With MS0, we obtain for BaAg2AlSe4 [I-42m] (lattice fixed to that of BaAg2InSe4) a calculated E_gap of 0.00 eV.
With PBEsol, we obtain for Zr2FeIr [P4/mmm] (magnetic ordering: UUD) (remark: doubtful) an energy relative to the FM-initialized state of 14.92 meV per Fe atom.
With PBEsol, we obtain for TbPdAl5 [P4/mmm] a DOS near E_F (about ±0.2 eV) of 1.262 states/eV per atom, a DOS spin polarization near E_F of -78.64 %, a Voigt–Reuss–Hill shear modulus of 65.63 GPa, a VRH-averaged elastic modulus E of 160.0 GPa, an elastic constant C11 of 200.2 GPa and an elastic constant C12 of 26.07 GPa.
With r²SCAN, we obtain for Be2HgSSe2 [Cmc21] an E_f of -0.73 eV atom⁻¹.
Calculations on PoSe2 [R-3m] with rev-vdW-DF2 (remark: without LO-TO splitting) yield a top zone-centre optical mode of 191 1/cm.
With LDA, we obtain for RbMg4As3 [P4/mmm] an E_f of -0.64 eV atom⁻¹.
With PBEsol, we obtain for Hg2Ge2SeS [P21/m] a V/N of 23.6 Å3/atom.
Calculations on Pb4Fe3O8I [P4/mmm] (P = 3 GPa) with r²SCAN yield a V/N of 15.2 Å3/atom.